## unsupported (001) nanosheet comprising 6 cationic layers of orthorhombic Pca21-Hf0.5Zr0.5O2, polar axis c, Hf and Zr in alternate planes, with 1 × (O added as a peroxide) on each face per 26 Å² cell, faces named by its polarization as cut
one-shot HSE06 on r2SCAN+rVV10 orbitals and geometries results
remark: not checked against measurements; the film left that phase as it relaxed, and what it became depends on the search; the k-mesh can miss a band edge
ionisation potential at the positive polar surface: 7.92 eV
IP (P⁻ surface): 7.92 eV
E_vac − E_CBM at the positive polar face: 2.67 eV
electron affinity χ of the negatively poled surface: 2.67 eV
computed Eg (counting any surface states): 5.24 eV

## a free-standing (011) film of 3 cation layers cut from non-polar orthorhombic (Pbcn) HfO2, indexed on a 4.9 × 5.7 × 5.2 Å cell, bare
r2SCAN+rVV10 results
remark: not checked against measurements; the film left that phase as it relaxed, and what it became depends on the search; the k-mesh can miss a band edge
mean IE of the two faces: 7.88 eV
mean of the top- and bottom-surface EAs: 3.44 eV
computed Eg (counting any surface states): 4.44 eV